DFT results

YTaSb (space group P4/nmm) | optB88-vdW | energy of formation -0.55 eV/atom
rhombohedral KGeP (space group R3m, rhombohedral) | GGA-PBEsol | energy of formation -0.31 eV/atom
tetragonal AgFeSb (space group P4/nmm, tetragonal) | r2SCAN-L (remark: doubtful: it includes the strain energy of another functional's geometry) | energy of formation 0.13 eV/atom
tetragonal Zn5S4Te (space group I-4, tetragonal) | BLYP+D3(BJ) (remark: doubtful: it includes the strain energy of another functional's geometry) | energy of formation -0.91 eV/atom
trigonal Al3Rh2 (space group P-3m1, trigonal) | PET-OMat-S (machine-learned potential) | energy of formation -0.83 eV/atom
orthorhombic HfTiCN (space group Pmn2_1, orthorhombic) | r2SCAN+D3(BJ) | energy of formation -1.18 eV/atom
LiAlSi2O6 (space group C222) | r²SCAN | energy of formation -3.08 eV/atom; vs measured: LiAlSi2O6 (α-spodumene, C2/c): formation enthalpy -3047 kJ/mol (298 K)
trigonal In4N2PBi (space group P3m1, trigonal) | rev-vdW-DF2 (remark: doubtful: it includes the strain energy of another functional's geometry) | energy of formation 0.13 eV/atom
monoclinic Ni5PdB6 (space group Cm, monoclinic) | GGA-PBEsol | energy of formation -0.10 eV/atom
trigonal InGa5Sb6 (space group P31m, trigonal) | LDA (remark: doubtful: it includes the strain energy of another functional's geometry) | energy of formation -0.12 eV/atom
rhombohedral GaAl6As7 (space group R3m, rhombohedral) | PET-OMat-S (machine-learned potential) | energy of formation -0.46 eV/atom
orthorhombic ScInN2 (space group Pmn2_1, orthorhombic) | GGA-PBEsol | energy of formation -0.84 eV/atom